First-principles data

CsNpCl6 (R-3m) by r2SCAN+rVV10 -> Np spin moment magnitude (with SOC) 1.98 μ_B
K4CuPu3O12 (Im-3m) by DFT (r2SCAN) -> Cu spin moment magnitude (with SOC) 0.18 μ_B, net spin magnetic moment including spin–orbit interaction 3.18 μB per formula unit
PuTiCl6 (C2/m) by r2SCAN+U+rVV10 -> Pu spin moment magnitude (with SOC) 4.56 μ_B, Ti spin moment magnitude (with SOC) 0.84 μ_B, net spin magnetic moment including spin–orbit interaction 5.86 μB per formula unit
PuBr3-type AmBr3 by r2SCAN+rVV10 -> Am spin moment magnitude (with SOC) 5.70 μ_B, net spin magnetic moment including spin–orbit interaction 5.85 μB per formula unit
Ti6IrPd (Pm-3) by DFT (r2SCAN) -> Ti spin moment magnitude (with SOC) 0.37 μ_B, net spin magnetic moment including spin–orbit interaction 0.82 μB per formula unit
CePu2Br8 (Cm) by r2SCAN+U -> Ce spin moment magnitude (with SOC) 1.12 μ_B, Pu spin moment magnitude (with SOC) 5.02 μ_B
Fe3Pt (Immm) by DFT (r2SCAN) -> Fe spin moment magnitude (with SOC) 3.00 μ_B, Pt spin moment magnitude (with SOC) 0.53 μ_B, net spin magnetic moment including spin–orbit interaction 9.18 μB per formula unit
LiPaU2S4 (P2/m) by DFT (r2SCAN) -> U spin moment magnitude (with SOC) 2.16 μ_B
RbYPuCl6 (P-31c) by r2SCAN+rVV10 -> Pu spin moment magnitude (with SOC) 5.19 μ_B, net spin magnetic moment including spin–orbit interaction 5.86 μB per formula unit
Ti4VIr5 (Pmmm) by DFT (r2SCAN) -> V spin moment magnitude (with SOC) 0.69 μ_B, net spin magnetic moment including spin–orbit interaction 0.45 μB per formula unit
Ta2MnFe3 (R-3m) by DFT (r2SCAN) -> Ta spin moment magnitude (with SOC) 0.39 μ_B, Mn spin moment magnitude (with SOC) 2.22 μ_B, Fe spin moment magnitude (with SOC) 2.27 μ_B, net spin magnetic moment including spin–orbit interaction 7.63 μB per formula unit
FrGdS4 (P4/nbm) by r2SCAN+rVV10 -> Gd spin moment magnitude (with SOC) 6.96 μ_B
CuN4H12I4 (C2/m) by r2SCAN+U+rVV10 -> Cu spin moment magnitude (with SOC) 0.67 μ_B, net spin magnetic moment including spin–orbit interaction 1.00 μB per formula unit
ZrAtBr2 (Ama2) by r2SCAN+rVV10 -> Zr spin moment magnitude (with SOC) 0.17 μ_B
SrAcCrO4 (I4mm) by r2SCAN+U -> Cr spin moment magnitude (with SOC) 2.35 μ_B
Tl2UPu2S6 (C2/m) by r2SCAN+rVV10 -> U spin moment magnitude (with SOC) 1.80 μ_B, Pu spin moment magnitude (with SOC) 4.53 μ_B, net spin magnetic moment including spin–orbit interaction 11.59 μB per formula unit
NpBPO (Pmc21) by DFT (r2SCAN) -> Np spin moment magnitude (with SOC) 3.21 μ_B
Tl3CuZn2F9 (C2/m) by r2SCAN+U -> Cu spin moment magnitude (with SOC) 0.80 μ_B
Eu4LuSn3S12 (Pmc2_1) by DFT (r2SCAN) -> Eu spin moment magnitude (with SOC) 6.63 μ_B, net spin magnetic moment including spin–orbit interaction 13.46 μB per formula unit
RaFeIO6 (P312) by DFT (r2SCAN) -> Fe spin moment magnitude (with SOC) 3.92 μ_B
mullite-type Bi2Fe2Al2O9 by r2SCAN+U -> Fe spin moment magnitude (with SOC) 3.73 μ_B
Co3PdSb12 (R-3) by DFT (r2SCAN) -> Co spin moment magnitude (with SOC) 0.31 μ_B, net spin magnetic moment including spin–orbit interaction 0.81 μB per formula unit
CuTa2O6 (P-1) by r2SCAN+U -> Cu spin moment magnitude (with SOC) 0.73 μ_B
Cs2KPu3O12 (R-3m) by DFT (r2SCAN) -> Pu spin moment magnitude (with SOC) 0.95 μ_B, net spin magnetic moment including spin–orbit interaction 0.97 μB per formula unit
UTe4Br5 (P-1) by r2SCAN+rVV10 -> U spin moment magnitude (with SOC) 1.84 μ_B
Cs2OsBr5Cl (I4mm) by r2SCAN+rVV10 -> Os spin moment magnitude (with SOC) 1.05 μ_B
Fe2RhPt (Pmmm) by DFT (r2SCAN) -> Fe spin moment magnitude (with SOC) 3.33 μ_B
CsCeHgTe3 (Cmcm) by r2SCAN+rVV10 -> Ce spin moment magnitude (with SOC) 1.04 μ_B
Pb2PuO5 (C2/m) by r2SCAN+U -> Pu spin moment magnitude (with SOC) 1.70 μ_B
EuSn2I6 (R-3m) by r2SCAN+rVV10 -> Eu spin moment magnitude (with SOC) 6.89 μ_B, net spin magnetic moment including spin–orbit interaction 6.97 μB per formula unit
CsCoNp2S4 (Cmcm) by DFT (r2SCAN) -> Co spin moment magnitude (with SOC) 1.81 μ_B, Np spin moment magnitude (with SOC) 3.46 μ_B
LiPtCl4 (C2/c) by r2SCAN+rVV10 -> Pt spin moment magnitude (with SOC) 0.50 μ_B